Au2RuMoO6 (P-1) | r2SCAN | mass density 8.83 g/cm^3 | energy relative to competing phases 70 meV atom⁻¹ | cohesion energy 4.72 eV/atom | density of states at the Fermi level 0.23 per eV per atom
NbMn (Pm-3m) | r2SCAN | mass density 8.64 g/cm^3 | cohesion energy 4.81 eV/atom | density of states at the Fermi level 0.30 per eV per atom